Simulation summary

A Zn atom (bonded to 4 O; 3.56 Å from the defect) at an O vacancy holding one H (charge -1; as H on metal; the missing O was bonded to 3 In and 1 Zn; nearest metals Zn at 1.7 Å, In at 2.0 Å, In at 2.3 Å, In at 2.3 Å and Zn at 3.0 Å) in am-InGaZnO4 was studied in HSE06 on r2SCAN geometries (remark: such values missed their lab check; a learned potential made the glass; it may ionize in a larger cell; metals trap two of the electrons, and in HSE06 such forms are almost never as stable as charge +1), where its quadrupole coupling C_Q of ⁶⁷Zn equals -13.2 MHz.